Computed values

crystal & system & functional & remark & result \\
\hline
amorphous 3:1:2 indium-gallium-zinc oxide & Ga atom (bonded to 4 O; 3.09 Å from the defect) at interstitial H (charge -1; as a hydroxyl; nearest metals In at 2.6 Å, In at 2.6 Å, Ga at 2.7 Å, Zn at 2.8 Å and In at 3.1 Å) & DFT-r2SCAN & such values missed their lab check; a learned potential made the glass; it may ionize in a larger cell; metals trap two of the electrons, and in HSE06 such forms are almost never as stable as charge +1 & ⁷¹Ga QCC (C_Q) -17.2 MHz; EFG asymmetry parameter η 0.52 \\
4-atom copper nucleus on the clean AlN(10-10) surface & most stable configuration found, no reaction with the surface & r2SCAN+rVV10 & this method missed its lab check; the flat form isn't level & energy gain per atom on clustering of isolated adatoms (positive if clustering is favourable) 0.62 eV; ΔE for detaching one adatom to infinite separation on the surface 0.75 eV; E/atom above the bulk metal 1.02 eV; per-atom atomization energy of the supported cluster, to free atoms and the bare surface 3.12 eV; fragmentation energy, N → 2 + 2 atoms, both fragments adsorbed 0.87 eV \\
amorphous 1:2:1 indium-gallium-zinc oxide & O atom (bonded to 1 Ga and 3 Zn; 3.62 Å from the defect) at interstitial H (charge +1; as a hydroxyl; nearest metals Ga at 2.4 Å, Ga at 2.4 Å, Zn at 2.4 Å, Ga at 2.7 Å and Zn at 2.8 Å) & DFT-r2SCAN & such values missed their lab check; a learned potential made the glass & nuclear quadrupole coupling constant C_Q of ¹⁷O -2.27 MHz; EFG asymmetry parameter η 0.26 \\
amorphous In-Ga-Zn oxide (In:Ga:Zn = 2:1:1) & In atom (neighbours O at 2.12, 2.15, 2.23, 2.23, 2.24 and 2.33 Å; nearest metal Zn at 2.89 Å; 4.93 Å from the defect) at an O vacancy (charge +1; the missing O was bonded to 1 In, 1 Ga and 1 Zn; nearest metals Ga at 1.6 Å, In at 2.3 Å, Zn at 2.6 Å, Ga at 3.4 Å and Zn at 3.5 Å) & LAK on r2SCAN geometries & not checked against measurements; a learned potential made the glass; the isotropic part lacks core polarization; this form is never the stable one in HSE06 & a_iso(¹¹⁵In) 51.4 MHz; ¹¹⁵In HFCC (smallest-magnitude principal component) 49.2 MHz; principal ¹¹⁵In hyperfine coupling constant of intermediate magnitude 49.5 MHz; largest-magnitude principal value of the ¹¹⁵In hyperfine tensor 55.5 MHz \\
aqueous [Ti(CH3O3S)(OH)3(H2O)2] & distorted octahedral, singlet, ligand bound by 1 sulfuryl O; ligand, in any protonation state: methanesulfonate & ωB97M-V/SMD//B3LYP-D4 with no outer waters & - & Ti IAO atomic charge 1.48 e; intrinsic atomic orbital charge on the methanesulfonate ligand -0.68 e; ⟨q_IAO⟩ of the OH ligands -0.36 e; average intrinsic atomic orbital (IAO) charge per coordinated water molecule 0.13 e; maximum hydrogen IAO charge 0.436 e \\
rutile TiO2 with 1 Zn_Ti and 2 H_i per 8-f.u. cell & most stable ordering identified (Cm), optimized at zero stress, undistorted rutile axes labeled so that a ≤ b & r2SCAN+rVV10 & not checked against measurements; undoped rutile TiO2 comes out much too soft; includes local shifts around the defects & mean polar displacement Δ_Ti along a 0.084 Å; mean polar off-centring of titanium along the b axis 0.037 Å; mean polar displacement Δ_Ti along c 0.000 Å; ionic polarization P_ion (nominal charges) 13.6 μC/cm² \\
OH-covered Cu2O(100) (5.6 bridging OH per nm²), a model for native Cu oxide & reaction O-H* + TiCl4 → O-TiCl3* + HCl, 1.43 nm² periodic slab model & optB88-vdW//r2SCAN+rVV10 & r2SCAN+rVV10 missed its lab check on barriers; includes a rearrangement of the surface & E_TS − E_IS, with the adsorbed state as initial state (IS) 0.50 eV \\
reaction Rh(CH3C(O)CHC(CH2)O)(acac)2* → Rh(acac)2* + CH3C(O)CHC(CH2)O* on Rh(111) precovered with 15.9 Si per nm² & 1.57 nm² cell, acac: acetylacetonate & harmonic transition-state theory on optB88-vdW//rev-vdW-DF2 & the same calculation in rev-vdW-DF2 missed its lab check on clean surfaces' barriers; the saddle has no imaginary mode on a rigid slab; the saddle is mainly another motion than the bond's breaking & log10 k_fwd (s⁻¹) at 200 °C 11.5; log10 k_fwd (s⁻¹) at 300 °C 11.7; log10 k_fwd (s⁻¹) at 400 °C 11.8; lg(k_rev/s⁻¹) at 300 °C, site-normalised, unit coverages -4.3 \\